Simulation summary

* Ba₄Mn₃ZrO₁₂ [R-3m, #166], for T = 300 K: r2SCAN+U κ_lat (a axis) 5.3 W m-1 K-1, lattice contribution to the b-axis thermal conductivity 5.3 W m-1 K-1, lattice thermal conductivity along the c axis 5.7 W m-1 K-1
* CuGaI₄ [I-4, #82], conduction electrons: r2SCAN+SOC Seebeck coefficient S at T = 900 K and doping concentration 1e+18 cm⁻³ -716 μV K⁻¹, Seebeck coefficient S at T = 900 K and doping concentration 1e+19 cm⁻³ -518 μV K⁻¹, Seebeck coefficient S at T = 900 K and doping concentration 1e+20 cm⁻³ -323 μV K⁻¹, Seebeck coefficient S at T = 900 K and doping concentration 1e+21 cm⁻³ -140 μV K⁻¹
* Lu₂ZrO₅ [Cmcm, #63], conduction electrons: r2SCAN+SOC largest ratio of power factor to scattering time at 300 K 4.1 ×10¹⁰ W/(m K² s), largest ratio of power factor to scattering time at 600 K 14 ×10¹⁰ W/(m K² s), largest ratio of power factor to scattering time at 900 K 25 ×10¹⁰ W/(m K² s)
* CaFeGaO₄ [Cmcm, #63], for T = 600 K: r2SCAN+U wavenumber below which vibrational modes carry 50% of the heat current 89 cm^-1, wavenumber below which vibrational modes carry 90% of the heat current 236 cm^-1
* rock-salt cadmium sulphide, Cd(3d5/2) photoemission peak: DFT-HSE06 core-level-to-VBM binding energy difference 401.51 eV
* Mg3Si4O10(O2) [Cc]: r2SCAN+rVV10 and r2SCAN stiffness matrix element C44 16.2 GPa, stiffness matrix element C55 3.4 GPa, stiffness matrix element C66 81.3 GPa, stiffness matrix element C15 -8.2 GPa, stiffness matrix element C25 -6.8 GPa, stiffness matrix element C35 -1.0 GPa
* Sr3Ag2Sc2O5S2 [I4/mmm], electrons: r2SCAN+SOC largest ratio of power factor to scattering time at 300 K 2.9 ×10¹⁰ W/(m K² s), largest ratio of power factor to scattering time at 600 K 6.6 ×10¹⁰ W/(m K² s), largest ratio of power factor to scattering time at 900 K 9.7 ×10¹⁰ W/(m K² s)
* CaMnGe [P4/nmm, #129]: DFT-r2SCAN mean linear expansion coefficient α at 100 K 9.5 ppm/°C, mean linear expansion coefficient α at 200 K 13.2 ppm/°C, mean linear expansion coefficient α at 300 K 14.1 ppm/°C, mean linear expansion coefficient α at 400 K 14.4 ppm/°C, mean linear expansion coefficient α at 500 K 14.6 ppm/°C, mean linear expansion coefficient α at 700 K 14.7 ppm/°C
* tetragonal hafnia: DFT-r2SCAN mean on-site force constant Φii of Hf 342 N/m, mean on-site force constant Φii of O 232 N/m
* rhombohedral antimony [R-3m, #166]: r2SCAN+rVV10 dν/dP of the highest-wavenumber mode -3.5 cm-1/GPa, Gruneisen parameter of the highest phonon mode -0.80, lowest mode Grüneisen constant from 50 cm-1 upwards -3.1, bulk modulus of elasticity 35 GPa; vs experimental value: bulk modulus = 41.1 GPa (298 K)
* BaTeS₂ [Imm2, #44], holes: r2SCAN+SOC (remark: The undoped crystal's own electrons and holes change the coefficient by 10 μV/K or more up to 10¹⁸ per cm³ at 900 K, and the second set's often at heavier doping and lower temperature too. Those values hang on the gap, and on giving electrons and holes the same relaxation time. r2SCAN usually makes a gap too narrow. HSE06 gives these bands a gap of 1.64 eV) Seebeck coefficient S at T = 900 K and doping concentration 1e+18 cm⁻³ 592 μV K⁻¹, Seebeck coefficient S at T = 900 K and doping concentration 1e+19 cm⁻³ 438 μV K⁻¹, Seebeck coefficient S at T = 900 K and doping concentration 1e+20 cm⁻³ 251 μV K⁻¹, Seebeck coefficient S at T = 900 K and doping concentration 1e+21 cm⁻³ 117 μV K⁻¹
* TbAuSn [P6₃mc, #186]: DFT-HSE06 thermopower of the undoped material at 300 K assuming DOS-proportional scattering 58 μV K⁻¹, thermopower of the undoped material at 600 K assuming DOS-proportional scattering 94 μV K⁻¹, thermopower of the undoped material at 900 K assuming DOS-proportional scattering 81 μV K⁻¹